| Formula | Symmetry | System | Theory | Remark | Result |
|---|---|---|---|---|---|
| NbN | P-6m2 | dissolved Ta, rich limits set by the pure elements or spontaneous vacancies, ignoring other compounds | PBEsol on r2SCAN geometries | not checked against measurements; the whole cell distorts, so it may depend on the cell's size; this route is in doubt | equilibrium activation energy for diffusion by the interstitial mechanism, relative to its most stable site (Nb-rich limit) 14.11 eV; equilibrium activation energy for diffusion by the interstitial mechanism, relative to its most stable site (N-rich limit) 16.77 eV |
| tetragonal MoSi2 (molybdenum disilicide) | I4/mmm, #139 | V in solid solution, chemical potentials bounded by the elemental phases or spontaneous vacancy formation, competing compounds not considered | r2SCAN meta-GGA | not checked against measurements; may not be converged with the cell's size; this route is in doubt | equilibrium activation energy for diffusion by the interstitial mechanism, relative to its most stable site (Mo-rich limit) 6.59 eV; equilibrium activation energy for diffusion by the interstitial mechanism, relative to its most stable site (Si-rich limit) 8.00 eV |